Computed values

PBE0-D3(BJ)//ωB97X-D3(BJ) predicts that the vapor-phase conversion of Ru(CO)4 into Ru(C2H5)I(CO)4 via CH3CH2I oxidative addition (remark: the same calculation in ωB97M-V missed its lab check on transition metals' reaction enthalpies) has an enthalpy change of the reaction at 298 K of -144.8 kJ mol⁻¹.
rev-vdW-DF2//r²SCAN+rVV10 gives the reaction Hf(NH2)4* → Hf vacancy + Hf(NH2)4(g) at a top Hf atom (originally bonded to already come out onto the surface, 6.3 Å from its site, and has 6 F) on fluorinated (-111)-oriented slab of monoclinic HfO2 with 18.3 × 10¹⁴ fluorine atoms per cm² (1.31 nm² supercell with the surface rebuilt) (remark: not checked against measurements; the surface has many rebuilt forms, and lower ones may exist; the surface is metastable, as it has a lower form) an E_des(etch product) of 3.68 eV.